First-principles data

Crystal & System & Theory & Remark & Result \\
\hline
CH$_3$CH$_2$CH$_2$(ads) → CH$_3$CH$_2$CH(ads) + H(ads) on Al-terminated Ni$_2$Al$_3$(10$\bar{1}$1) & - & rev-vdW-DF2 & this method missed its lab check & activation barrier from the adsorbed reactant 1.40 eV \\
reaction Al(CH3)2Cl* → Al(CH3)2* + Cl* on Al-terminated γ-TiAl(110) precovered with 17.5 Al per nm² & surface cell area 1.37 nm² & rev-vdW-DF2 & this method missed its lab check on clean surfaces' barriers; an adsorbed state may be short-lived & activation barrier from the adsorbed reactant 0.32 eV \\
reaction (Cp)* → cyclo[CCHCHCHCH]* + H* on Mo/N-terminated β-Mo2N(001) & - & r2SCAN+rVV10//rev-vdW-DF2 & the same calculation in rev-vdW-DF2 missed its lab check & activation barrier from the adsorbed reactant 0.64 eV \\
reaction Zr(CH3)Cp2Cl* → ZrCp2Cl* + CH3* on Al-terminated D023-ZrAl3(110) & - & RPBE//rev-vdW-DF2 & only an estimate, as no saddle converged & activation barrier from the adsorbed reactant 0.58 eV \\
AlClF(a) → AlCl(a) + F(a) on RuAl(110)-Al/Ru & - & rev-vdW-DF2 & this method missed its lab check & activation barrier from the adsorbed reactant 0.59 eV \\
reaction Ru(CH2CHCH2)2(cod)* → Ru(CH2CHCH2)(cod)* + CH2CHCH2* on Ru(0001) precovered with 7.5 O per nm² & 1.59 nm² cell, cod: 1,5-cyclooctadiene & RPBE//rev-vdW-DF2 & the saddle is mainly another motion than the bond's breaking; the reactant is unbound in this method, so this means little & activation barrier from the adsorbed reactant 0.99 eV \\
surface reaction Si$_2$Cl$_6$(a) → 2 SiCl$_3$(a) on Si-terminated NbSi$_2$ (10$\bar{1}$2) precovered with 5.2 Br per square nanometre & surface cell area 1.53 nm² & RPBE//rev-vdW-DF2 & the surface itself rearranges; the barrier may be too low, as DFT didn't follow the whole path; the reactant is unbound in this method, so this means little & activation barrier from the adsorbed reactant 2.02 eV \\
H transfer from adsorbed CH$_3$CHCHC to the Si/Ti-terminated C54-TiSi$_2$(131) surface (unit cell with a < b < c) to give CH$_2$CHCHC* and H* & - & r2SCAN+rVV10//rev-vdW-DF2 & the same calculation in rev-vdW-DF2 missed its lab check & activation barrier from the adsorbed reactant 0.68 eV \\
scission of surface-bound CH$_3$N(C)CH$_2$CN(CH)CH$_3$ into surface-bound CH$_3$N(C)CH$_2$CNCH$_3$ and CH on Co(0001) & - & r2SCAN+rVV10//rev-vdW-DF2 & the same calculation in rev-vdW-DF2 missed its lab check; its magnetic state may differ from rev-vdW-DF2's & activation barrier from the adsorbed reactant 0.79 eV \\
the reaction Ni(CH2CHCH2)(Cp)* → Ni(CH2CHCH2)* + (Cp)* on Ni/Si-terminated NiSi(111) precovered with 4.3 I per nm² & 1.16 nm² cell & r2SCAN+rVV10//rev-vdW-DF2 & the same calculation in rev-vdW-DF2 missed its lab check on clean surfaces' barriers; the layer rearranges into a higher form than its reference, and a lower one may exist; DFT didn't follow the whole path & activation barrier from the adsorbed reactant 0.77 eV \\
reaction Ni(tmeda)Cl2* → Ni(CH3N(CH2)CH2CH2N(CH3)CH3)Cl2* + H* on Al/Ni-terminated NiAl(110) precovered with 11.0 H per nm² & 1.64 nm² cell, tmeda: tetramethylethylenediamine & r2SCAN+rVV10//rev-vdW-DF2 & the same calculation in rev-vdW-DF2 missed its lab check on clean surfaces' barriers; may be bound too weakly, as this method favours another spin & activation barrier from the adsorbed reactant 1.72 eV; energy of the transition state less that on the clean surface, both relative to the gas 0.26 eV \\
surface reaction Rh(acac)3(ads) → Rh(acac)2(ads) + acac(ads) on Rh(111) at an initial Al coverage of 11.4 nm⁻² & 1.57 nm² cell, acac: acetylacetonate & rev-vdW-DF2 & this method missed its lab check on clean surfaces' barriers; the surface itself rearranges; the layer has a lower arrangement that the search missed; the barrier may be far too high, as the path may not begin at the reactant's lowest pose; the search may have missed a lower arrangement of the layer; the path may rise further; only an estimate, as no saddle converged; further bonds break past the saddle & activation barrier from the adsorbed reactant 3.06 eV \\